Calculated properties

H2 adsorbed on a full inhibitor layer of 1,2,4-triazole (bound by triazole + OH* → C2H2N3* + H2O; 3.4 per nm²) on amorphous SiO₂ with 4.1 OH/nm² (1.45 nm² cell, gas at 10 Pa) was studied in transition-state theory on optB88-vdW//r2SCAN+rVV10 (remark: r2SCAN+rVV10 missed its lab check on layers' densities and losses; one patch of a glass that a learned potential made; the slab has a lower form), where its common logarithm of the fraction of sites occupied by the intact molecule at equilibrium at 250 °C, disregarding reactions equals -7.5.

Within transition-state theory on rev-vdW-DF2//r2SCAN+rVV10, Mo(CO)6 adsorbed on a full inhibitor layer of pivalic acid (bound by tBuCOOH → C5H9O* + O* + ½ H2; 2.6 per nm²), less one molecule per cell, on clean molybdenum (110) surface (1.54 nm² cell, gas at 10 Pa) (remark: not checked against measurements; with estimated vibrations) is found to have a common logarithm of the fraction of sites occupied by the intact molecule at equilibrium at 250 °C, disregarding reactions of -8.7.

Tricarbonyl(trimethylenemethane)ruthenium adsorbed on amorphous Si3N4 with 4.3 NH2 and 4.3 NH per nm² (1.16 nm² cell, gas at 10 Pa) was studied in transition-state theory on rev-vdW-DF2//r2SCAN+rVV10 (remark: not checked against measurements; one patch of a glass that a learned potential made; the slab has a lower form), where its common logarithm of the fraction of sites occupied by the intact molecule at equilibrium at 250 °C, disregarding reactions equals -8.4.

Tricarbonyl(trimethylenemethane)ruthenium adsorbed on a full inhibitor layer of iodoethane (bound by EtI → C2H4* + I* + ½ H2; 2.5 per nm²) on clean ruthenium (0001) surface (1.57 nm² cell, gas at 10 Pa) was studied in transition-state theory on rev-vdW-DF2//r2SCAN+rVV10 (remark: not checked against measurements; with estimated vibrations), where its common logarithm of the fraction of sites occupied by the intact molecule at equilibrium at 250 °C, disregarding reactions equals -9.3.

Within transition-state theory on rev-vdW-DF2//r2SCAN+rVV10, HfCl4 adsorbed on bare amorphous Al₂O₃ surface (1.11 nm² cell, gas at 10 Pa) (remark: this method missed its lab check on desorption; one patch of a glass that a learned potential made) is found to have a common logarithm of the fraction of sites occupied by the intact molecule at equilibrium at 250 °C, disregarding reactions of 0.0.

MoOCl4 adsorbed on a full inhibitor layer of butylphosphonic acid (bound by BuPO3H2 → PC4H10O3* + ½ H2; 5.4 per nm²), less one molecule per cell, on clean tungsten (110) surface (1.48 nm² cell, gas at 10 Pa) was studied in transition-state theory on rev-vdW-DF2//r2SCAN+rVV10 (remark: not checked against measurements; each molecule is taken to wait as the bound ion; the adsorbed precursor is ionized, so this holds only at about one per cell; the reference layer relaxed to a lower form; with estimated vibrations), where its common logarithm of the fraction of sites occupied by the intact molecule at equilibrium at 400 °C, disregarding reactions equals 0.0.

Within transition-state theory on optB88-vdW//r2SCAN+rVV10, HfI4 adsorbed on a full inhibitor layer of butanethiol (bound by BuSH + OH* → C4H9S* + H2O; 3.3 per nm²) on amorphous HfO₂ with 6.7 OH/nm² (1.19 nm² cell, gas at 10 Pa) (remark: not checked against measurements; one patch of a glass that a learned potential made; with estimated vibrations) is found to have a common logarithm of the fraction of sites occupied by the intact molecule at equilibrium at 250 °C, disregarding reactions of -2.8.

Tetrakis(dimethylamido)hafnium adsorbed on a full inhibitor layer of (dimethylamino)trimethylsilane (bound by SiMe3(NMe2) + H* → SiC3H9* + C2H7N; 3.0 per nm²), less one molecule per cell, on hydroxylated m-ZrO₂(-111) with 4.5 bridging OH/nm² (1.33 nm² cell, gas at 10 Pa) was studied in transition-state theory on rev-vdW-DF2//r2SCAN+rVV10 (remark: not checked against measurements; with estimated vibrations), where its common logarithm of the fraction of sites occupied by the intact molecule at equilibrium at 250 °C, disregarding reactions equals -15.1.

Within transition-state theory on rev-vdW-DF2//r2SCAN+rVV10, MoO2Cl2 adsorbed on a full inhibitor layer of hexamethyldisilazane (bound by SiMe3(NHSiMe3) → Si2C6H18N* + ½ H2; 1.7 per nm²) on pristine (100) surface of TiN (1.78 nm² cell, gas at 10 Pa) (remark: not checked against measurements; its electronic state is in doubt; with estimated vibrations) is found to have a common logarithm of the fraction of sites occupied by the intact molecule at equilibrium at 400 °C, disregarding reactions of 0.0.

Si2Cl6 adsorbed on a full inhibitor layer of butanethiol (bound by BuSH → C4H9S* + ½ H2; 6.1 per nm²) on clean copper (111) surface (1.48 nm² cell, gas at 10 Pa) was studied in transition-state theory on r2SCAN+rVV10 (remark: not checked against measurements; with estimated vibrations), where its common logarithm of the fraction of sites occupied by the intact molecule at equilibrium at 400 °C, disregarding reactions equals -11.5.